compound & space group & system & theory & remark & result \\
\hline
Pt3 S1 Se4 Te1 & - & two-dimensional (2D) nanosheet & WC & doubtful & EA 4.59 eV \\
HfWO4 & P4/mmm & neutral W vacancy, 24-atom cell & PBEsol & - & mean radial displacement of the defect's first coordination shell (positive outward) 0.272 Å; largest atomic shift in the host crystal 0.275 Å \\
tin dioxide (SnO$_2$) & - & (100) slab, roughly 12 angstroms thick & HSE06 & - & calculated minimum direct band gap 3.094 eV \\
HfZr5Si2O16 & I-4m2 & - & MACE-MPA-0+D3(BJ) (machine-learned potential) & - & B$_0$ 242 GPa \\